Computed values

interstitial hydrogen close to the interface between HfO₂ and GaAs(110), 1.7 Å into the amorphous HfO2 from interface 2, the lower (110) face of GaAs against HfO2, bonded to 1 O at charge +1, bonded to 1 Ga + 1 Hf at charge -1 by HSE06 hybrid DFT (remark: one site in one model; its depth differs with its charge) -> net spin magnetic moment in charge state -1 0.00 Bohr magnetons, minimum bond length at the H atom (H–Ga bond), charge state -1 1.837 Å, IAO atomic charge of H for the defect in charge state -1 -0.23 e
V_As+H near the interface of Al₂O₃ and As-terminated GaAs(001), 0.7 Å inside the GaAs from interface 1, where its top As-terminated (001) surface meets Al₂O₃ by HSE06 hybrid DFT (remark: one site in one model; its depth differs with its charge) -> net spin magnetic moment in charge state +2 0.00 Bohr magnetons, minimum bond length at the H atom (H–Al bond), charge state +2 1.724 Å, IAO atomic charge of H for the defect in charge state +2 -0.23 e